Computed values

hydroxylated wurtzite ZnO(0001), with 5.6 bridging OH per nm², surface Zn atom (bonded to 3 O, and to S of the adsorbate; 1.2 Å below the adsorbate-free surface's top heavy atom) beside the adsorbed product of the step OH* + H2S → SH* + H2O, coverage 0.92 per nm² by HSE06 ΔSCF on r2SCAN+rVV10 geometries (remark: its lab check passed, but had no case like this; the slab has an unscreened polarization field; the slab's own field lowers the top's lines by roughly 0.2 eV against the substrate's; its calibration, in a metal, may not carry over; the product may have lower forms) → core-level Zn 2p3/2 binding energy (from the vacuum level of the adsorbate-free surface, calibrated to one measured line) 1023.93 eV
titanium-doped HfO2 in the polar Pca2_1 phase, Ti on 12.5% of cation sites, (001) film, -2% biaxial strain, Hf28Ti4O64 SQS cell, homogeneous polarization switching via the tetragonal phase by DFT (PBEsol) (remark: the same calculation in r2SCAN+rVV10 missed its lab check; the tetragonal structure is distorted; real films switch at far lower fields) → intrinsic coercive field from the path's steepest slope (forward) 16.1 MV/cm, intrinsic coercive field from the path's steepest slope (backward) 26.9 MV/cm
orthorhombic Pmc2₁ MgZnO2 with Ge at 1.3×10²¹ cm⁻³ on 6.25% of Mg sites, ordered alloy, neutral dopants in a periodic supercell, undoped r2SCAN lattice parameters, without SOC by LAK on r2SCAN geometries (remark: not checked against measurements; the valence band edge is ill-defined) → calculated mean energy of the Ge s level in the gap (above the valence band edge) 1.50 eV, calculated bottom of the Ge s level in the gap (above the valence band edge) 1.34 eV, calculated top of the Ge s level in the gap (above the valence band edge) 1.54 eV, filling of the Ge s level in the gap 100 %, share on Ge of the Ge s level in the gap 30 %
orthorhombic Pmc2₁ MgZnO2 with Si at 1.3×10²¹ cm⁻³ on 6.25% of Mg sites, ordered alloy, periodic array of neutral dopants, at the undoped r2SCAN lattice, site symmetry m by DFT (r2SCAN) (remark: not checked against measurements) → mean nearest-neighbor distance of Si 1.665 Å, shortest nearest-neighbor distance of Si 1.665 Å, longest nearest-neighbor distance of Si 1.666 Å, displacement of Si from the lattice site 0.05 Å, mean nearest-neighbor distance of the replaced atom in the undoped host 1.964 Å
Ni2Al3 (P-3m1), oxygen atoms inserted at random interstitial positions, 3.0 per 100 lattice sites, begun near sites of Ni, with those atoms pushed between the sites instead by DFT (PBEsol) (remark: not fully relaxed) → density 4.92 g/cm³, volume change from the perfect crystal with as many sites (uncertain by 0.5 points or more) 0.6 %
bixbyite In2O3, Ga atom occupying an In lattice site paired with a vacant In site, In sites with 6 O ligands, mean bond length 2.19 Å, and 6 O ligands, mean bond length 2.19 Å, net spin moment 0 μB when the charge is -1 and 1 μB when it is -2, metastable geometry at charge -1 by DFT (r2SCAN) (remark: a lower electronic state was found; one charge is never the lowest (negative U); one vibration describes it poorly; such values missed their lab check) → Huang Rhys factor (charge -1, from the geometry of charge -2) 23, effective phonon energy (charge -1, along the -1/-2 configuration coordinate) 50 meV, effective phonon energy (charge -2, along the -1/-2 configuration coordinate) 26 meV
antipolar Pbca ZrO2 co-doped with 6.25% Y on the cation sublattice and 3.12% Cl on the anion sublattice, fully relaxed, single Zr30Y2O62Cl2 SQS by DFT (r2SCAN) (remark: not checked against measurements) → energy relative to the polar Pca21 phase -12.9 meV per formula unit
Ni impurity at the Mo(110)/bcc-Ta(110) coincidence-site-lattice interface, solute at the most open Mo position (substitutional), 0.63 nm² per solute, 9:8 matched surface cells, 19.5° in-plane twist, 1.1% and 1.1% strain on Ta by DFT (r2SCAN) (remark: not checked against measurements; an idealized interface, with no sites tried inside the Ta; an atom of the conductor has entered the other material) → segregation energy from a substitutional site in bulk Mo (negative if bound) -1.29 eV